Simulation summary

| Compound | System | Method | Remark | Quadrupole coupling C_Q of ⁷¹Ga [MHz] |
|---|---|---|---|---|
| amorphous InGaZnO4 quenched at 270 K/ps | Ga atom (bonded to 5 O; to 4 O without the defect; 3.85 Å from the defect) at an O vacancy holding one H (charge -1; as H on metal; the missing O was bonded to 1 In, 1 Ga and 1 Zn; nearest metals Zn at 1.6 Å, In at 2.0 Å, Ga at 2.5 Å, Zn at 3.1 Å and Zn at 3.5 Å) | LAK on r2SCAN geometries | such values missed their lab check; a learned potential made the glass; it may ionize in a larger cell; metals trap two of the electrons, and in HSE06 such forms are almost never as stable as charge +1; includes a lasting rearrangement of the glass; the sign means little, as η is near 1 | -16.7 |